First-principles data

| Formula | Space group | Method | Plasma frequency ωp [eV] | RMS Fermi velocity [×10⁵ m/s] | Resistivity–mean free path product (ρλ) [×10⁻¹⁶ Ω m²] | ωp,min [eV] | Highest plasma frequency ωp in any direction [eV] | Resistivity scaling figure of merit ρλ for the best axis [×10⁻¹⁶ Ω m²] |
|---|---|---|---|---|---|---|---|---|
| Mg2Zn2Ga3 | C2/m, No. 12 | r²SCAN | 7.95 | 11.7 | 9.53 | 5.81 | 8.91 | 7.70 |
| Ba8Rh2Au3 | C2/m, No. 12 | r²SCAN | 1.83 | 3.06 | 48.5 | 1.60 | 1.97 | 41.9 |